Calculated properties

Crystal	Symmetry	Case	Theory	Remark	Energy of formation [eV]
BiGaSnTe	R3m	neutral Ga-on-Bi antisite, 28-atom cell, from the pure elements	MACE-MPA-0 (machine-learned potential)	doubtful: it includes the strain energy of another functional's geometry	0.6